r2SCAN ΔSCF on r2SCAN+rVV10 geometries run on uncovered (0001) face of ruthenium, Zn atom (bonded to 2 C, and to 2 Ru of the surface) of intact adsorbed ZnMe2, coverage 0.99 per nm² (remark: not checked against measurements; at best metastable, as a reacted form is lower) finished: core-level Zn 2p3/2 binding-energy shift (relative to Zn bonded to 2 C in gaseous ZnMe2, after adding the adsorbate-free surface's work function) = -2.24 eV, initial-state part of the Zn 2p3/2 shift (relative to Zn bonded to 2 C in gaseous ZnMe2, after adding the adsorbate-free surface's work function) = 1.18 eV, final-state (screening) part of the Zn 2p3/2 shift (relative to Zn bonded to 2 C in gaseous ZnMe2, after adding the adsorbate-free surface's work function) = -3.42 eV
HSE06 ΔSCF on r2SCAN+rVV10 geometries run on hydroxylated wurtzite ZnO(0001), with 5.6 bridging OH per nm², surface Zn atom (bonded to 3 O, and to O of the adsorbate; 1.2 Å below the adsorbate-free surface's top heavy atom) beside the adsorbed product of the step O-InMe(dmp)* + H2O → O-In(OH)(dmp)* + CH4 (earlier: InMe2(dmp) binds at O-H and loses Me as CH4; dmp = 3-dimethylaminopropyl), coverage 0.92 per nm² (remark: its lab check passed, but had no case like this; the slab has an unscreened polarization field; the slab's own field lowers the top's lines by roughly 0.2 eV against the substrate's; the product may have lower forms) finished: zinc 2p3/2 core-electron binding energy shift (ΔCEBE) from the same level in the substrate = 0.09 eV
HSE06 ΔSCF on r2SCAN+rVV10 geometries run on bare zinc-blende ZnS(110), surface Zn atom (bonded to 3 S, and to O of the adsorbate; 0.3 Å below the adsorbate-free surface's top heavy atom) beside intact adsorbed acetic acid, coverage 0.82 per nm² (remark: its lab check passed, but had no case like this) finished: zinc 2p3/2 core-electron binding energy shift (ΔCEBE) from the same level in the substrate = -0.21 eV
r2SCAN ΔSCF on r2SCAN+rVV10 geometries run on F-terminated amorphous HfO2 (6.7 F nm⁻²), Zn atom (bonded to 2 C, and to Hf of the surface) of intact adsorbed ZnEt2, coverage 0.84 per nm² (remark: not checked against measurements; one small patch, and a learned potential made the glass; the surface is metastable, as it has a lower form; a bond of the surface opens) finished: core-level Zn 2p3/2 binding-energy shift relative to Zn bonded to 2 C in gaseous ZnEt2 = -0.72 eV, initial-state part of the Zn 2p3/2 shift (relative to Zn bonded to 2 C in gaseous ZnEt2) = 0.52 eV, final-state (screening) part of the Zn 2p3/2 shift (relative to Zn bonded to 2 C in gaseous ZnEt2) = -1.24 eV
HSE06 ΔSCF on r2SCAN+rVV10 geometries run on bare β-Si3N4(10-10), Zn atom (bonded to 2 C, and to 2 N of the surface) of intact adsorbed ZnEt2, coverage 0.76 per nm² (remark: not checked against measurements; at best metastable, as a reacted form is lower) finished: core-level Zn 2p3/2 binding-energy shift relative to Zn bonded to 2 C in gaseous ZnEt2 = -2.78 eV